First-principles data

compound, case, method, remark, result
glassy In2O3, "In atom (bonded to 5 O; 3.60 Å from the defect) at interstitial H (charge -1; as a hydroxyl; nearest metals In at 2.7 Å, In at 2.8 Å, In at 2.9 Å, In at 3.0 Å and In at 3.1 Å)", LAK on r2SCAN geometries, "such values missed their lab check, which had only other elements; a learned potential made the glass; it may ionize in a larger cell; metals trap two of the electrons, and in HSE06 such forms are almost never as stable as charge +1", ¹¹⁵In NMR quadrupolar coupling parameter C_Q -195 MHz
glassy InGaZnO4, "In atom (bonded to 6 O; 3.92 Å from the defect) at an O vacancy holding one H (charge +1; as H on metal; the missing O was bonded to 1 In and 2 Ga; nearest metals Ga at 1.9 Å, Ga at 2.1 Å, In at 2.3 Å, Zn at 2.8 Å and Zn at 3.1 Å)", DFT-r2SCAN, "such values missed their lab check, which had only other elements; a learned potential made the glass; includes a lasting rearrangement of the glass; the sign means little, as η is near 1", ¹¹⁵In NMR quadrupolar coupling parameter C_Q -125 MHz; EFG asymmetry parameter η 0.91